Calculated properties

When hexagonal KBa2Cu3P3 in P-6m2, no. 187 is calculated with r2SCAN+rVV10, from the optical spectrum, the Drude plasma energy ħω_p is 2.94 eV.
We ran r2SCAN+rVV10, from the optical spectrum on orthorhombic Ag2BeCl6 in C222, no. 21 and found that its Drude plasma energy ħω_p is 2.66 eV.
We ran PBEsol, from the optical spectrum on tetragonal SrMg7P in I4mm, no. 107 (wavelength: 532, thickness: 10) and found that its Drude plasma energy ħω_p is 4.37 eV.
When Th2O2Te3 in P4mm is calculated with r2SCAN+rVV10, from the optical spectrum, the Drude plasma energy ħω_p is 4.72 eV.